Simulation summary

F solute at the Σ13 (431)/[-111] symmetrical tilt grain boundary of bcc Mo, solute in its most stable interstitial site, area per solute 1.01 nm² by r²SCAN (remark: this method missed its lab check) -> E_seg relative to a substitutional site in bulk Mo (negative if bound) -2.42 eV